Simulation summary

At the DFT (PBE) level, matlockite-type SrFCl (+2.4% biaxial strain in the (001) plane) shows an average electron effective mass of 0.39 m_e.
At the DFT (PBEsol) level, La4LuSc3O12 (P-1) (-1% uniaxial strain along [001]) shows an average electron effective mass of 1.33 m_e.
According to GFN1-xTB (tight binding), WMo3S8 (Imm2) (-1% biaxial strain in the (010) plane) (remark: doubtful) has an average electron effective mass of 0.94 m_e.
According to DFT-LDA, a freestanding sheet of CdF2 (+1% biaxial strain in its plane) has an average electron effective mass of 0.54 m_e.
At the DFT (PBE) level, Mg2CdZnO4 (Pm) shows an average electron effective mass of 0.25 m_e.
At the r2SCAN meta-GGA level, CsFeS2 (Immm) (+1.5% uniaxial strain along [010], other dimensions held) (remark: doubtful) shows an average electron effective mass of 4.68 m_e.
According to vdW-DF2, ordered CdS0.5Se0.5 (R3m) (+3.6% shear strain between [11-20] and [0001]) (remark: doubtful: the gap is so narrow that the bands may be inverted) has an average electron effective mass of 0.04 m_e.
According to DFT-LDA, Sn3S5Se (P3m1) (at 1.5 GPa) has an average electron effective mass of 0.29 m_e.
According to DFT (PBEsol), HfWO5 (Pm) has an average electron effective mass of 0.62 m_e.
According to mBJ, Ag2TaNbO6 (Amm2) has an average electron effective mass of 1.72 m_e.
At the DFT (PBEsol) level, Hf2ZrTiO8 (Pm) (-0.8% biaxial strain in the (001) plane) (remark: doubtful) shows an average electron effective mass of 3.14 m_e.
At the r2SCAN meta-GGA level, rock-salt NaI (-3% uniaxial strain along [111]) shows an average electron effective mass of 0.28 m_e.
According to rev-vdW-DF2, CsGeFI2 (P4/mmm) has an average electron effective mass of 0.13 m_e.
According to r2SCAN+SOC, scheelite-type AgTcO4 (+1% uniaxial strain along [001]) has an average electron effective mass of 1.15 m_e.
According to DFT (PBEsol), YLu2ScO6 (R3) (+1% biaxial strain in the (11-20) plane, other dimensions held) has an average electron effective mass of 0.50 m_e.
According to DFT-LDA, NaTlO (P6_3mc) (+0.5% biaxial strain in the (0001) plane) has an average electron effective mass of 0.25 m_e.